DFT results

[PBE+D3(BJ)] WSSe in Pm, -3.6% biaxial strain in the (001) plane, other dimensions held (remark: doubtful): mean electronic relative permittivity = 12.89, long-wavelength refractive index (mean over directions) = 3.590
[DFT (PBEsol)] InGa3Al2P6 in P3m1 (remark: doubtful): mean electronic relative permittivity = 9.812, long-wavelength refractive index (mean over directions) = 3.132